Calculated properties

MgB2O4 (space group C2/c) | HSEsol | volume: 8 Å³/atom
Ti2PtN (space group Cmcm) | r2SCAN meta-GGA | phonon-limited resistivity at 300 K along the most conductive direction (r2SCAN): 21.98 μΩ-cm | ratio of the largest to the smallest principal resistivity calculated with r2SCAN: 2.87 | Ziman resistivity ρ_e-ph at T = 77 K (r²SCAN): 3.74 μΩ-cm | phonon-limited temperature coefficient of resistivity α (r2SCAN, 300 K): 0.400 % per K | electron transport lifetime τ_tr at 300 K (Drude model, r2SCAN): 12.2 fs | r2SCAN plasma frequency: 3.67 eV
RuSi2 (space group Cmce) | r2SCAN meta-GGA | shear modulus: 123 GPa | Young's modulus (Y): 306 GPa
ThPt2 (space group I4/mmm) | r2SCAN meta-GGA | net magnetic moment μ: 0.0 μ_B/atom
Pt3Cu3Al2 (space group Pmmm) | DFT (PBEsol) | formation enthalpy: -0.6 eV atom⁻¹
chalcopyrite ZnSnSb2 | r2SCAN meta-GGA | mass density: 5.63 g/cm3 | formation energy with respect to competing phases: -38 meV/atom | atomization energy per atom: 2.57 eV atom⁻¹ [measured: density 5.752 g/cm³ (chalcopyrite, X-ray)]
CuSbAs2 (space group I-42d) | r2SCAN meta-GGA | shear modulus: 31 GPa | Young's modulus (Y): 80 GPa
ZnIn2Te4 (space group I-4) | r2SCAN meta-GGA | bulk elastic modulus: 28 GPa
Ta6Nb5 (space group C2/m) | r²SCAN+rVV10 | shear modulus: 52 GPa | Young's modulus (Y): 144 GPa
LaCrO4Cl (space group C2/m) | r²SCAN+U with independent particles and r²SCAN+U's gap, at 589 nm | double refraction at 589 nm (if that is longer than the direct-gap wavelength): 0.227 | n at 589 nm (for ħω < direct E_g): 2.33
KP (space group P212121) | r2SCAN meta-GGA | κ_L along the highest-κ direction at 300 K (r2SCAN, BTE): 1.62 W m⁻¹ K⁻¹